Compound; Symmetry; Functional; Remark; Result
Rb2NbO3F; I4mm; r2SCAN+SOC; -; "spin splitting ΔEVB 0.00 meV; conduction-band spin splitting Δc 0.00 meV"
Ca2NpVO6; P21/c; r2SCAN shifted to the HSE06 gap; -; "real part of the refractive index for E ∥ c at 589 nm 3.03; n (E ∥ b, λ = 589 nm) 3.06; refractive index at 589 nm normal to the bc plane 3.16"
Na10SrSn12; I-43m; r2SCAN meta-GGA; -; "number of 5s electrons per tin atom in filled states 1.6; band center ε_5s − E_VBM of occupied Sn states -6.43 eV; number of 5p electrons per tin atom in filled states 3.0; band center ε_5p − E_VBM of occupied Sn states -1.48 eV"
Pt2B; Pnma, no. 62; r2SCAN meta-GGA; -; "L* value 76; CIE 1976 a* coordinate 0.00; CIE b* 2; metric chroma C*ab 2"
Ba3NiSn4; Pmmn, no. 59; r2SCAN meta-GGA; -; D(EF) 0.68 per eV per atom
UAu2In; Fm-3m, no. 225; r2SCAN meta-GGA; -; "imaginary part of the interband dielectric function at 3 eV 9.3; imaginary part of the interband dielectric function at 5 eV 7.6"
YMg4Ni; Pmma; r2SCAN meta-GGA; -; "stiffness coefficient c44 44.8 GPa; stiffness coefficient c55 35.2 GPa; stiffness coefficient c66 55.1 GPa"
Rb2Cd2USe4; C2/m; r2SCAN+rVV10; -; ΔHf -1.15 eV/atom
Ni7Cu; Fm-3m, no. 225; r2SCAN meta-GGA; -; D(EF) 1.11 per eV per atom
C20H18CdN8O10; P-1, no. 2; r2SCAN meta-GGA; -; non-SOC r2SCAN band gap 1.78 eV
Po2Se; P63mc, no. 186; r2SCAN+rVV10; -; "conduction-band effective mass parallel to the ab plane 0.098 m₀; c-axis electron effective mass 0.16 m₀"
InGeF3; Cm; r2SCAN+rVV10; -; "number of 5s electrons per indium atom in filled states 1.8; band center ε_5s − E_VBM of occupied In states -1.97 eV; number of 5p electrons per indium atom in filled states 0.6; band center ε_5p − E_VBM of occupied In states -3.65 eV; number of 4s electrons per germanium atom in filled states 1.5; band center ε_4s − E_VBM of occupied Ge states -4.99 eV"
BaRh2Ge2; I4/mmm, no. 139; r2SCAN meta-GGA; -; "L* value 73; CIE 1976 a* coordinate 3; CIE b* 3; metric chroma C*ab 4"
Na3AcO3; Pm-3m, no. 221; r2SCAN meta-GGA; -; V/N 17.8 A^3/atom
SrCu3Si2; C2/m, no. 12; r2SCAN meta-GGA; -; "reflectivity (450 nm) 41 %; reflectivity (550 nm) 49 %; reflectivity (633 nm) 55 %; reflectivity (650 nm) 56 %"
Zr2IrCu; P21/m; r2SCAN meta-GGA; metallic, and in good metals electrons carry most of the heat; "bulk-to-shear modulus ratio 3.24; longitudinal sound velocity 4.61 km/s; shear wave velocity 2.15 km/s; mean sound velocity vm 2.43 km/s; Debye temperature θD 275 K; minimum phonon thermal conductivity 0.72 W/m-K"
BaHf15O31; P1, no. 1; r2SCAN shifted to the HSE06 gap; -; "n(589 nm) at 42° from the b axis 2.07; principal index of refraction at λ = 589 nm with vibration direction 54° from c 2.11; principal index of refraction at λ = 589 nm with vibration direction 36° from c 2.12"
La2RuPd3Ge4; P-4m2, no. 115; r2SCAN meta-GGA; -; "Re εr at 633 nm wavelength -3.6; imaginary dielectric function ε2(633 nm) 17"
TaPd5; Cmmm, no. 65; r2SCAN meta-GGA; -; "reflectance dip wavelength 520 nm; R_min at the reflectivity dip 57 %"
LaZnFeSnO6; Pc, no. 7; r2SCAN+U; -; "number of 5d electrons per lanthanum atom in filled states 1.2; band center ε_5d − E_VBM of occupied La states -2.74 eV; number of 4f electrons per lanthanum atom in filled states 0.2; band center ε_4f − E_VBM of occupied La states -1.77 eV; number of 3d electrons per zinc atom in filled states 9.9; band center ε_3d − E_VBM of occupied Zn states -4.67 eV"
C14H12Br2CoO6; C2/c, no. 15; r2SCAN+rVV10; -; "electric field gradient Vzz at Co -11.5 ×10²¹ V/m²; Co-site field-gradient asymmetry parameter 0.81; unsigned quadrupole coupling constant (QCC) of Co 117 MHz; Co NQR frequency ν_NQR (highest line) 23.3 MHz; electric field gradient Vzz at Br 74.6 ×10²¹ V/m²; Br-site field-gradient asymmetry parameter 0.04"
ZrZn2Ge2; Cmcm; r2SCAN meta-GGA; -; worst-axis resistivity scaling figure of merit ρ0 × λ 34.3 ×10⁻¹⁶ Ω m²
PtBi2Te; Pnma, no. 62; r2SCAN+rVV10; -; "mean Bader atomic volume of platinum 24.0 Å3; mean Bader atomic volume of bismuth 25.3 Å3; mean Bader atomic volume of tellurium 32.0 Å3"
Eu3Ni6Si2; Im-3m, no. 229; r2SCAN meta-GGA; -; "d(log moment)/d(log volume) -0.02; bulk modulus (K) 96.6 GPa"